Computed values

Pt5InAs (platinum indium arsenide) (P4/mmm), on the lattice of Pt5InSi; DFT-PBE; lowest optical phonon at the zone centre (negative if imaginary) 68.48 cm⁻¹
InYAl2N4 (Pmm2); PET-OMAD-S (machine-learned potential); lowest optical phonon at the zone centre (negative if imaginary) -318.9 cm⁻¹